First-principles data

crystal, space group, system, theory, atomic volume [Å³/atom]
Li4HfCO6, C2, at 16 GPa, r²SCAN+SOC, 8.9
trigonal As1 Ge2 Sb1 Se5, P3m1, -, rev-vdW-DF2, 23.9